First-principles data

We ran rev-vdW-DF2 on the reaction Al(hfac)I* → AlI* + hfac* on Al/Cu-terminated η2-CuAl(001) (axes b < c < a) (hfac: hexafluoroacetylacetonate) (remark: the barrier may be too low, as DFT didn't follow the whole path) and found that its Al-O distance in the transition state (breaking bond) is 3.74 Å, its magnitude of the transition state's imaginary frequency (rigid slab) is 8 cm-1, its net Bader charge on the adsorbate in the transition state is -2.14 e and its zero-point correction to the forward barrier is -0.04 eV.